Calculated properties

* YLaSb2O8 (space group I-4, no. 82): r2SCAN + spin-orbit coupling valence spin splitting 31 meV, conduction spin splitting 0.00 meV
* Tl3SeO4F (space group P-43m, no. 215): r2SCAN + spin-orbit coupling valence spin splitting 0.00 meV, conduction spin splitting 0.00 meV
* TlSH (space group Cmcm, no. 63): r2SCAN + spin-orbit coupling valence spin splitting 0.00 meV, valence spin splitting coefficient α 0.00 eV Å, conduction spin splitting 0.00 meV, conduction spin splitting coefficient α 0.00 eV Å
* NaCaBe2B2O6F (space group Cc, no. 9): r2SCAN + spin-orbit coupling valence spin splitting 0.00 meV, conduction spin splitting 0.00 meV
* AcYLi2Te4 (space group P2/m, no. 10): r2SCAN + spin-orbit coupling valence spin splitting 0.00 meV, valence spin splitting coefficient α 0.00 eV Å, conduction spin splitting 0.00 meV, conduction spin splitting coefficient α 0.00 eV Å
* Na2AgPS4 (space group Pmn21): r2SCAN + spin-orbit coupling valence spin splitting 0.00 meV, conduction spin splitting 10 meV
* La3SbO7 (space group P-1): r2SCAN + spin-orbit coupling valence spin splitting 0.00 meV, valence spin splitting coefficient α 0.00 eV Å, conduction spin splitting 0.00 meV, conduction spin splitting coefficient α 0.00 eV Å
* C17H14Cl2N2O2 (space group P-1, no. 2): r2SCAN + spin-orbit coupling valence spin splitting 0.00 meV, valence spin splitting coefficient α 0.00 eV Å, conduction spin splitting 0.00 meV, conduction spin splitting coefficient α 0.00 eV Å
* Ru2OBr8 (space group C2/m, no. 12): r2SCAN + spin-orbit coupling valence spin splitting 0.00 meV, valence spin splitting coefficient α 0.00 eV Å, conduction spin splitting 0.00 meV, conduction spin splitting coefficient α 0.00 eV Å
* CdMg2TeSe2 (space group Cmc21, no. 36): r2SCAN + spin-orbit coupling valence spin splitting 0.00 meV, valence spin splitting coefficient α 0.06 eV Å, conduction spin splitting 0.00 meV, conduction spin splitting coefficient α 0.06 eV Å
* C14H12O8SZn (space group P2/c, no. 13): r2SCAN + spin-orbit coupling valence spin splitting 0.00 meV, valence spin splitting coefficient α 0.00 eV Å, conduction spin splitting 0.00 meV, conduction spin splitting coefficient α 0.00 eV Å
* C6H6O7 (space group P212121, no. 19): r2SCAN + spin-orbit coupling valence spin splitting 1 meV, conduction spin splitting 0.00 meV
* perovskite potassium trifluorozincate (space group Pm-3m, no. 221): r2SCAN + spin-orbit coupling valence spin splitting 0.00 meV, valence spin splitting coefficient α 0.00 eV Å, conduction spin splitting 0.00 meV, conduction spin splitting coefficient α 0.00 eV Å
* Ba2TlO3Br (space group P4/nmm, no. 129): r2SCAN + spin-orbit coupling valence spin splitting 0.00 meV, valence spin splitting coefficient α 0.00 eV Å, conduction spin splitting 0.00 meV, conduction spin splitting coefficient α 0.00 eV Å
* Ba2O2F2 (space group C2/m, no. 12): r2SCAN + spin-orbit coupling valence spin splitting 0.00 meV, valence spin splitting coefficient α 0.00 eV Å, conduction spin splitting 0.00 meV, conduction spin splitting coefficient α 0.00 eV Å
* zinc metatitanate (space group R-3c, no. 167): r2SCAN + spin-orbit coupling valence spin splitting 0.00 meV, valence spin splitting coefficient α 0.00 eV Å, conduction spin splitting 0.00 meV, conduction spin splitting coefficient α 0.00 eV Å
* SiO2 (space group Imma): r2SCAN + spin-orbit coupling valence spin splitting 0.00 meV, valence spin splitting coefficient α 0.00 eV Å, conduction spin splitting 0.00 meV, conduction spin splitting coefficient α 0.00 eV Å
* LaBaLiCl6 (space group P-31c, no. 163): r2SCAN + spin-orbit coupling valence spin splitting 0.00 meV, valence spin splitting coefficient α 0.00 eV Å, conduction spin splitting 0.00 meV, conduction spin splitting coefficient α 0.00 eV Å
* Cs2Se (space group Pnma): r2SCAN + spin-orbit coupling valence spin splitting 0.00 meV, valence spin splitting coefficient α 0.00 eV Å, conduction spin splitting 0.00 meV, conduction spin splitting coefficient α 0.00 eV Å
* K2MgZr2Se6 (space group C2/m): r2SCAN + spin-orbit coupling valence spin splitting 0.00 meV, valence spin splitting coefficient α 0.00 eV Å, conduction spin splitting 0.00 meV, conduction spin splitting coefficient α 0.00 eV Å
* FrOH·H2O (space group Cmc21, no. 36): r2SCAN + spin-orbit coupling valence spin splitting 2 meV, conduction spin splitting 0.00 meV
* strontium tetrachloroaluminate (space group I41/acd, no. 142): r2SCAN + spin-orbit coupling valence spin splitting 0.00 meV, valence spin splitting coefficient α 0.00 eV Å, conduction spin splitting 0.00 meV, conduction spin splitting coefficient α 0.00 eV Å
* GaPbKF6 (space group P312, no. 149): r2SCAN + spin-orbit coupling valence spin splitting 7 meV, conduction spin splitting 0.00 meV
* KHC3O2 (space group P21/c, no. 14): r2SCAN + spin-orbit coupling valence spin splitting 0.00 meV, valence spin splitting coefficient α 0.00 eV Å, conduction spin splitting 0.00 meV, conduction spin splitting coefficient α 0.00 eV Å
* Cs4PCl (space group R-3m, no. 166): r2SCAN + spin-orbit coupling valence spin splitting 0.00 meV, valence spin splitting coefficient α 0.00 eV Å, conduction spin splitting 0.00 meV, conduction spin splitting coefficient α 0.00 eV Å
* C13H11BrN2O3S (space group P21, no. 4): r2SCAN + spin-orbit coupling valence spin splitting 0.00 meV, conduction spin splitting 0.00 meV
* ordered Ge0.4375Si0.5625 (space group Pm, no. 6): r2SCAN + spin-orbit coupling valence spin splitting 0.00 meV, conduction spin splitting 2 meV
* C14H8N2O4 (space group Pc): r2SCAN + spin-orbit coupling valence spin splitting 0.00 meV, conduction spin splitting 0.00 meV
* RbAcSiO4 (space group P21/m): r2SCAN + spin-orbit coupling valence spin splitting 0.00 meV, valence spin splitting coefficient α 0.00 eV Å, conduction spin splitting 0.00 meV, conduction spin splitting coefficient α 0.00 eV Å
* RbInAs (space group C2/m): r2SCAN + spin-orbit coupling valence spin splitting 0.00 meV, valence spin splitting coefficient α 0.00 eV Å, conduction spin splitting 0.00 meV, conduction spin splitting coefficient α 0.00 eV Å
* In2CdBr4 (space group Pbam, no. 55): r2SCAN + spin-orbit coupling valence spin splitting 0.00 meV, valence spin splitting coefficient α 0.00 eV Å, conduction spin splitting 0.00 meV, conduction spin splitting coefficient α 0.00 eV Å
* C10H10Cl2N2 (space group C2/c): r2SCAN + spin-orbit coupling valence spin splitting 0.00 meV, valence spin splitting coefficient α 0.00 eV Å, conduction spin splitting 0.00 meV, conduction spin splitting coefficient α 0.00 eV Å